Computed values

With r²SCAN, we obtain for Os2B3 (P6_3/mmc, hexagonal) a density of 14.35 g/cm3, a signed distance to the hull of all other phases (positive above) of -9 meV/atom, an E_coh of 7.24 eV per atom and a D(E_F) of 0.16 per eV per atom. Experimentally, Os2B3 (P63/mmc) has a density of 14.48 g/cm³ (hexagonal, theoretical density from lattice).

Calculations on Tl2CdTe4 (I-4, tetragonal) with HSE yield a computed VBM–CBM gap of 0.70 eV.